amorphous In-Ga oxide (In:Ga = 1:1), 108 O atoms, defect-free, quenched sample 8 by HSE06 on r2SCAN geometries (remark: such values missed their lab check; a learned potential made the glass) => mean absolute C_Q(¹⁷O) (all sites) 4.28 MHz, mean abs(C_Q) of ¹⁷O (70 sites, O–metal CN = 3) 5.02 MHz, mean abs(C_Q) of ¹⁷O (37 sites, O–metal CN = 4) 2.84 MHz
amorphous GeS2, reaction Ge-S + NH3 → Ge-NH2 + H-S of one molecule with one Ge-S bond, at one 2.14 Å bond picked for a low transition state, with the attacked Ge bonded to 3 S, and the leaving S to 2 Ge at an angle of 100° to the bond, before the molecule comes by r2SCAN+rVV10 (remark: a learned potential made the glass) => QTAIM charge of the attacked Ge center 1.31 e, net Bader charge on the departing S -0.66 e
amorphous phase of GeSe2, reaction Ge-Se + HBr → Ge-Br + H-Se of one molecule with one Ge-Se bond, one bond chosen as representative, 2.36 Å long, coordination 4 Se at the attacked Ge and 2 Ge at the leaving Se, angle at that Se 102° by r2SCAN+rVV10 (remark: not checked against measurements; a learned potential made the glass) => encounter complex energy relative to the infinitely separated molecule and glass 0.62 eV
HfC (Fm-3m), Sb migration by the vacancy mechanism, on Hf's site, paired with a vacancy of Hf by RPBE on r2SCAN geometries (remark: not checked against measurements; a lower path may be missing; activation energies built on it missed their lab check) => Em (3D) 5.31 eV, highest saddle-point energy for solute jumps, relative to the most stable solute–vacancy pair 2.82 eV